O migration along the Σ5 (210)[001] symmetric tilt grain boundary in fcc Ag by DFT (PBEsol) (remark: the same calculation in r2SCAN missed its lab check) -> segregation energy referenced to the solute's lowest-energy site in bulk Ag (negative values favor segregation) -0.80 eV